Calculations on Ga2AlAsSe3 (space group Cm) with GGA-PBEsol yield a V/N of 24.0 Å³ per atom.